Calculated properties

| crystal | case | theory | remark | transition level above valence band of amorphous La2O3 (+2/0) [eV] |
|---|---|---|---|---|
| O vacancy near the amorphous La2O3/amorphous SiO2 interface | 0.5 Å into the a-La2O3 from interface 1 | HISS | one site in one model; a nearby site is lower; a lower state of another sort isn't counted; includes a wider rearrangement of the stack; a lower structure may be missing; the same calculation in HSE06 missed its lab check | 3.29 |